Formula	Symmetry	System	Theory	Average volume per atom [A^3/atom]
Hf3TiS8	I-42m	at 3 GPa	CHGNet 0.3.0 (machine-learned potential)	19.4
Ruddlesden–Popper Zr2Ba3O7	-	-	PET-OMat-S (machine-learned potential)	16.5
Nb6CN2	P312	-	PET-MAD-S 1.6 (machine-learned potential)	13.7
SnGe3Se4	Pm	-	rev-vdW-DF2	24.4